Formula	Space group	Method	Remark	Energy of mixing from ScCo3B2 and ScNi3B2 in the P6/mmm structure [meV/atom]
orthorhombic scandium cobalt nickel boride Sc₂CoNi₅B₄	Cmmm	DFT (r2SCAN)	doubtful: the cell and its end members may not have kept one structure	-10.53